Computed values

Y₂Sc₃In₃N₈ [P4̄m2, #115], P_N center (next to 2 In, 2 Sc and 2 Y), substitution level 1/16 by hybrid DFT (HSE06) => theoretical widest gap near the Fermi level 0.708 eV, theoretical gap between filled and empty levels 0.708 eV